First-principles data

Within r2SCAN, amorphous Ti0.8Si0.2O2 on GaN (remark: a learned potential made the glass) is found to have a gate dielectric density of 2.712 g/cm^3 and an ε∞ of the gate dielectric of 3.551.
the 1L-WSe₂–amorphous Al₀.₈Si₀.₂O₁.₆ interface was studied in r2SCAN (remark: a learned potential made the glass; this method failed its lab check), where its gate dielectric density equals 2.727 g/cm^3 and its ε∞ of the gate dielectric equals 2.516.
Within r2SCAN, amorphous Sr0.8Hf0.2O1.2 on 4H-SiC (remark: a learned potential made the glass) is found to have a gate dielectric density of 5.081 g/cm^3 and an ε∞ of the gate dielectric of 3.273.
Within r2SCAN, the Si–amorphous Sc₀.₈Er₀.₂O₁.₅ interface (remark: a learned potential made the glass; this method failed its lab check) is found to have a gate dielectric density of 4.803 g/cm^3 and an ε∞ of the gate dielectric of 4.082.
amorphous Ti0.9Sc0.1O1.95 on GaN was studied in r2SCAN (remark: a learned potential made the glass), where its gate dielectric density equals 3.324 g/cm^3 and its ε∞ of the gate dielectric equals 4.482.
Within r2SCAN, the Ge–amorphous Ti₀.₇Ga₀.₃O₁.₈₅ interface (remark: a learned potential made the glass; this method failed its lab check) is found to have a gate dielectric density of 3.751 g/cm^3 and an ε∞ of the gate dielectric of 4.312.
Within r2SCAN, amorphous Al0.8Mg0.2O1.4 on GaN (remark: a learned potential made the glass) is found to have a gate dielectric density of 2.905 g/cm^3 and an ε∞ of the gate dielectric of 2.667.
Within r2SCAN, amorphous Ti0.9Ga0.1O1.95 on GaN (remark: a learned potential made the glass) is found to have a gate dielectric density of 3.350 g/cm^3 and an ε∞ of the gate dielectric of 4.350.
Within r2SCAN, the 1L-MoS₂–amorphous Nb₀.₇Mg₀.₃O₂.₀₅ interface (remark: a learned potential made the glass; this method failed its lab check) is found to have a gate dielectric density of 3.879 g/cm^3 and an ε∞ of the gate dielectric of 3.873.
Within r2SCAN, the GaN–amorphous Sc₀.₈Si₀.₂O₁.₁₆N₀.₂₉ interface (remark: a learned potential made the glass) is found to have a gate dielectric density of 3.492 g/cm^3 and an ε∞ of the gate dielectric of 4.276.
the InSb–amorphous Al₀.₉Si₀.₁O₁.₅₅ interface was studied in r2SCAN (remark: a learned potential made the glass; this method failed its lab check), where its gate dielectric density equals 2.859 g/cm^3 and its ε∞ of the gate dielectric equals 2.587.
Within r2SCAN, the GaN–amorphous Ti₀.₇La₀.₃O₁.₈₅ interface (remark: a learned potential made the glass) is found to have a gate dielectric density of 4.310 g/cm^3 and an ε∞ of the gate dielectric of 4.417.